{"compound": "junction between gallium nitride and In₀.₁₈₇₅Ga₀.₈₁₂₅N, coherently strained to (0001)-oriented ZnO", "method": "HSE06 + spin-orbit coupling", "remark": "this method failed a lab check: barrier for holes", "valence band offset Ev(GaN) − Ev(In₀.₁₈₇₅Ga₀.₈₁₂₅N) [eV]": -0.101}